| Compound | Symmetry | System | Method | Remark | Result |
|---|---|---|---|---|---|
| SmTiO2N | P21 | - | r2SCAN | - | bulk modulus 199 GPa |
| Mg4Se3S | P-6m2 | (11-20) surface | r2SCAN+rVV10 | - | surface energy 0.8 J/m² |
| FeGa2Ge | P42nm | - | r2SCAN+rVV10 | - | density 7.25 g/cm³; cohesive energy 3.75 eV/atom |
| Cs2SiSb2(010) surface | #72 | - | r2SCAN+rVV10 | about 0.5 eV less on a face of like energy | semilocal ionisation energy 2.52 eV; semilocal electron affinity 1.68 eV |